First-principles data

## triclinic VCoBiO5 in P-1
DFT-HSE06 results
calculated direct band gap: 3.55 eV
calculated band gap including spin-orbit coupling: 3.40 eV

## orthorhombic Al2SrTe2Se2 in Cccm
r2SCAN+rVV10 results
average volume of strontium atoms by Bader partitioning: 21.1 Å^3
average volume of aluminum atoms by Bader partitioning: 6.9 Å^3
average volume of tellurium atoms by Bader partitioning: 46.3 Å^3
average volume of selenium atoms by Bader partitioning: 40.1 Å^3

## Ba3AlAs3 in Pnma
r2SCAN+rVV10 results
electron m* (∥ b): 0.19 m₀
electron m* (∥ a): 0.75 m₀
m_e* along c: 0.94 m₀

## Sn3PSe2 in I4/mmm
r2SCAN+rVV10 results
Bader partial charge averaged over Sn sites: 0.90 e
Bader partial charge averaged over P sites: -0.95 e
Bader partial charge averaged over Se sites: -0.88 e

## Y2VZnN in P4/mmm
DFT-r2SCAN results
Y 4d PDOS per atom integrated over occupied states: 2.2
mean energy of the filled yttrium 4d states measured from the Fermi level: -2.10 eV
V 3d PDOS per atom integrated over occupied states: 3.7
mean energy of the filled vanadium 3d states measured from the Fermi level: -1.97 eV
Zn 3d PDOS per atom integrated over occupied states: 9.9
mean energy of the filled zinc 3d states measured from the Fermi level: -7.11 eV

## hexagonal SnCuLa in P63/mmc
DFT-r2SCAN results
density of states at the Fermi level with spin-orbit coupling: 0.17 per eV per atom

## monoclinic Ga4Pd2Ca3 in C2/m
DFT-r2SCAN results
R(450 nm): 60 %
R(550 nm): 62 %
R(633 nm): 62 %
R(650 nm): 62 %

## Ba2GdCl7 in P21/c
r2SCAN+rVV10 results
C44: 18.4 GPa
C55: 16.7 GPa
C66: 16.4 GPa
C15: 0.3 GPa
C25: -0.5 GPa
C35: 1.2 GPa